Computed values

crystal	space group	system	functional	mean atomic volume [Å^3/atom]
ordered W0.75Mo0.25Si2	C2/m, #12	under uniaxial strain of +1.5% in the [010] direction	MACE-MPA-0 (machine-learned potential)	13.6
GePdPt3Si3	Pm, #6	-	PBE	15.6
ordered Mo0.75W0.25Se2	Pmm2, #25	-	GFN1-xTB (tight binding)	19.7
O6PbSnSr2	Fm-3m, #225	-	PBEsol	14.2